MgZn2Te3 [Imm2] / DFT (r2SCAN) / calculated density 4.92 g/cm^3 / decomposition energy (negative if stable) 13 meV/atom / cohesive energy 2.63 eV/atom
trigonal Sc3CsTe4 [P-3m1] / DFT (r2SCAN) / calculated density 5.20 g/cm^3 / decomposition energy (negative if stable) 4 meV/atom / cohesive energy 4.13 eV/atom / N(EF) 0.35 per eV per atom